Computed values

Q: What does r2SCAN with HSE06 band edges give for a $\mathrm{La_{Sr}}$ center in SrMg$_3$SiN$_4$ (#88) (in the growth limit that most favours this defect) (remark: further charges may be stable)?
A: The formation energy with Fermi level in mid gap is -0.44 eV.

Task: estimate the r2SCAN with HSE06 band edges result for a $\mathrm{Fe_{Ag}}$ center in K$_2$Ag$_4$S$_3$ (#12) (most favourable growth environment for this defect, position 4i, (x, y, z) = (0.49, 0, 0.62)) (remark: further charges may be stable).
Answer: formation energy with Fermi level in mid gap 0.99 eV